Calculated properties

Q: What does a fit to the RPA's screening (on r²SCAN's bands) give for Ag2MgGeTe4 (I-42m)?
A: The range-separation parameter μ is 1.13 Å⁻¹.

In the lab, TaN (Fm-3m) shows a density of 15.6 g/cm³ (δ, fcc). In the lab, TaN (hexagonal, P-62m) shows a cohesive energy of 7.8 eV per atom (atomization enthalpy at 298 K, thermochemical cycle).
Q: What does r2SCAN give for cubic tantalum mononitride?
A: The ρ is 15.24 g/cm3, the signed distance to the hull of all other phases (positive above) is 395 meV per atom, the cohesive energy of the solid is 7.30 eV per atom and the DOS(E_F) is 0.36 per eV per atom.

Task: estimate the r2SCAN result for Ir7GaMg8F48 (R-3).
Answer: compression modulus 31 GPa

Q: What does r2SCAN give for the (11-20) facet of AlGa2Fe6 (P-3m1)?
A: The surface energy σ is 1.8 J/m2.

Task: estimate the r2SCAN result for Pd2BiTe3 (P-3m1).
Answer: heat of formation -0.3 eV per atom

Task: estimate the PBEsol result for Ir4Ca3Ge4 (I-43m).
Answer: ρ 9.08 g/cm3 and DOS(E_F) 0.64 per eV per atom

Task: estimate the r²SCAN+rVV10 result for HgIn4P4S (R3m).
Answer: net spin moment 0.0 Bohr magnetons per atom

Task: estimate the the study of adsorption in BEEF-vdW (on RPBE's structures) result for the (0001) facet of Ir2Ru (P-3m1).
Answer: standard deviation of the hydrogen adsorption energy over the BEEF-vdW ensemble 0.08 eV, standard deviation of the sulfur adsorption energy over the BEEF-vdW ensemble 0.24 eV and BEEF-vdW error estimate for the adsorption energy of hydrogen relative to that of sulfur 0.23 eV

Q: What does PBEsol give for GeSi2O6 (C2/c)?
A: The net spin moment is 0.0 Bohr magnetons per atom.

Q: What does r2SCAN give for the (170) surface of MgCoSi2 (Cmcm) (no spin)?
A: The work function is 3.8 eV.

Task: estimate the r2SCAN result for the (2 1 1) facet of Rh15Y16As (Fm-3m).
Answer: surface energy σ 1.4 J/m2

Q: What does r2SCAN give for Bi2Ca3O (Pbam)?
A: The net spin moment is 0.0 Bohr magnetons per atom.

Q: What does r²SCAN+rVV10 give for MgNa2Br4 (Pbam)?
A: The shear elastic modulus is 12 GPa and the Young's modulus is 32 GPa.

Q: What does r2SCAN give for Ga4Ti12BC8 (P-6m2) (spin polarisation off)?
A: The heat of formation is -0.8 eV per atom.

Task: estimate the HSE06 result for Cd3MgTe4 (I-42m).
Answer: calculated minimum direct band gap 2.01 eV and calculated band gap including spin-orbit coupling 1.72 eV

Q: What does HSE06 give for NbCaO4 (P21/c)?
A: The calculated minimum direct band gap is 4.32 eV, the calculated band gap including spin-orbit coupling is 4.22 eV, the ρ is 4.44 g/cm3 and the signed distance to the hull of all other phases (positive above) is 93 meV per atom.

Task: estimate the r²SCAN+rVV10 result for the (1 1 1) facet of OsGd2 (Fm-3m).
Answer: surface energy σ 1.1 J/m2

Task: estimate the r2SCAN result for the (11-20) facet of ZnMgSe2 (R3m).
Answer: surface energy σ 0.5 J/m2

Q: What does r2SCAN give for the (100) surface of Zr4BN3 (Pm-3m)?
A: The surface energy σ is 1.6 J/m2.

Task: estimate the r2SCAN result for the (2 3 1) facet of Zr3As (P42/n).
Answer: work function 3.7 eV

Q: What does r²SCAN+rVV10 give for LaTlTe2 (R-3m)?
A: The ρ is 6.63 g/cm3, the signed distance to the hull of all other phases (positive above) is -5 meV per atom and the cohesive energy of the solid is 4.20 eV per atom.

Task: estimate the r²SCAN+rVV10 result for AuNa2Sb (Cmcm).
Answer: net spin moment 0.0 Bohr magnetons per atom

Q: What does r2SCAN give for Ti2MnSr3O9 (P-3m1)?
A: The heat of formation is -3.2 eV per atom.

Task: estimate the r²SCAN+rVV10 result for InKTe2 (I4/mcm) (spin polarisation off).
Answer: calculated minimum direct band gap 1.53 eV